Task: estimate the HISS result for vacant O site near the boundary between non-crystalline Al₂O₃ and non-crystalline InGa₃Zn₂O₈ (4.2 Å deep in the a-Al₂O₃ layer measured from interface 1, bonded to 4 Al) (remark: one site in one model; shallow levels aren't counted; a lower structure may be missing).
Answer: charge state stable throughout the band gap of amorphous InGa₃Zn₂O₈ 2 e